rhombohedral Ta<sub>2</sub>Mo<sub>5</sub> in R-3m, (0001)-oriented surface, 6.4 Å film by r2SCAN+SOC (remark: doubtful) => mean density of states in a window of roughly ±0.2 eV centred on E<sub>F</sub> 0.816 states/eV per atom
scheelite-type YVO<sub>4</sub> in I4<sub>1</sub>/a, In-on-Y substitution, 1 in 4 by hybrid DFT (HSE06) => unit-cell edge length a 4.979 Å, lattice parameter c 11.17 Å, average distance from the impurity site to the 8 nearest atoms 2.316 Å, per-atom volume change ΔV/V<sub>0</sub> -1.798 %
orthorhombic SeO<sub>2</sub> in Pmc2<sub>1</sub>, Sb-on-Se substitution (site 2 of 2), 1 in 8 by rVV10 => net magnetic moment of the simulation cell (spin only) 1 μ_B, largest on-site spin moment 0.248 μ_B
monoclinic Co<sub>2</sub>Pt<sub>2</sub>Ni<sub>7</sub> in C2/m by hybrid DFT (HSE06) => mean density of states in a window of roughly ±0.4 eV centred on E<sub>F</sub> 0.321 states/eV per atom, spin polarization near E<sub>F</sub> -35.85 %, largest on-site spin moment 2.111 μ_B
monoclinic ordered Sn<sub>0.125</sub>Ge<sub>0.875</sub>Se in Pm, In-on-Ge substitution (site 5 of 7), 1 in 14 by optB88-vdW => theoretical widest band gap in the vicinity of the Fermi level 0.657 eV, theoretical gap between the highest occupied and lowest unoccupied levels 0.000 eV
NaMg2AlS4 in I-42m, (100) surface, 9.0 Å film by hybrid DFT (HSE06) => valence band maximum below the vacuum level 6.6 eV
tetragonal Sc<sub>2</sub>GeTe<sub>4</sub> in I-4m2 by DFT-PBEsol (remark: without LO-TO splitting) => top zone-centre optical mode 218 cm-1
tetragonal ZrWCoSi<sub>2</sub> in I-4m2 by SevenNet-0 (machine-learned potential) => Voigt–Reuss–Hill shear modulus 29.19 GPa, E<sub>Hill</sub> 83.40 GPa, elastic stiffness constant C<sub>11</sub> 199.2 GPa, elastic stiffness constant C<sub>12</sub> 195.9 GPa, elastic stiffness constant C<sub>13</sub> 173.2 GPa, elastic stiffness constant C<sub>33</sub> 276.7 GPa
BaFeRhAs2 in I-4m2, (100) surface, 7.9 Å film by DFT-PBEsol (remark: doubtful) => E<sub>surf</sub> 1.1 J m⁻²
tetragonal MoCoNi<sub>2</sub>Si<sub>5</sub> in I-4m2 by DFT-PBEsol => lowest zone-center optical phonon frequency (negative if imaginary) 127.4 cm-1
rhombohedral SrPdF<sub>6</sub> in R-3m, O-on-F substitution, 1 in 24 by hybrid DFT (HSE06) => theoretical widest band gap in the vicinity of the Fermi level 3.709 eV, theoretical gap between the highest occupied and lowest unoccupied levels 3.709 eV, net magnetic moment of the simulation cell (spin only) 1 μ_B, largest on-site spin moment 0.844 μ_B
Cu2Cr3SbS8 in R-3m, neutral Cu vacancy, 28-atom cell by DFT-PBEsol => mean density of states in a window of roughly ±0.4 eV centred on E<sub>F</sub> 0.439 states/eV per atom, spin polarization near E<sub>F</sub> 56.24 %, net magnetic moment of the simulation cell (spin only) 14.99 μ_B, largest on-site spin moment 2.488 μ_B
MnP-type NiSi in Pnma, (001)-oriented surface, 13.8 Å film by DFT (LDA) => work function Φ 4.7 eV; vs measured: NiSi (Pnma): work function 4.84 eV (approximate value)
Pb<sub>4</sub>S<sub>2</sub>TeSe, 2D form by DFT-PBEsol (remark: doubtful) => valence band maximum below the vacuum level 4.3 eV
orthorhombic AgCu<sub>2</sub>GaS<sub>4</sub> in Pmn2<sub>1</sub>, neutral Ag-on-Ga antisite defect, 32-atom cell by BEEF-vdW => mean density of states in a window of roughly ±0.4 eV centred on E<sub>F</sub> 0.698 states/eV per atom
hexagonal KZnP in P6<sub>3</sub>/mmc, (11-20)-oriented surface, 4.0 Å film by PBEsol+D3(BJ) => conduction band minimum below the vacuum level 1.5 eV
monoclinic Zr<sub>2</sub>AlSi<sub>2</sub> in C2/c, (010)-oriented surface, 5.2 Å film by DFT (r2SCAN) (remark: doubtful: the k-mesh, or the interpolation on it, may be too coarse) => work function Φ 3.9 eV
CaPt2GeSi in P4/nmm by HISS => mean density of states in a window of roughly ±0.4 eV centred on E<sub>F</sub> 0.340 states/eV per atom
rhombohedral PtN<sub>2</sub>O<sub>2</sub> in R-3m by CAM-B3LYP => theoretical widest band gap in the vicinity of the Fermi level 6.576 eV, theoretical gap between the highest occupied and lowest unoccupied levels 6.576 eV
MoAlSb, (100) film, about 9 Å thick by DFT-PBEsol => unit-cell edge length a 3.434 Å, cell length b 8.579 Å, average nearest-neighbour interatomic distance 2.730 Å, thickness excluding van der Waals radii 6.995 Å
rhombohedral B<sub>12</sub>SbP in R3m by DFT (r2SCAN) (remark: doubtful: it includes the strain energy of another functional's geometry) => ΔH<sub>mix</sub> relative to B<sub>6</sub>Sb (R-3m) and B<sub>6</sub>P (R-3m) 22.88 meV per atom
trigonal IrSn in P-3m1, Sb-on-Sn substitution, 1 in 18 by rMS-RPBEl (remark: doubtful: it includes the strain energy of another functional's geometry) => ΔE<sub>sub</sub> -0.2 eV
tetragonal Pt<sub>5</sub>Zn<sub>4</sub>Ga in P4/mmm by PET-OMat-S (machine-learned potential) => average volume per atom 15 Å³ per atom
tetragonal Y<sub>4</sub>InSeS<sub>2</sub> in I-4m2 by DFT (r2SCAN) => average volume per atom 24 Å³ per atom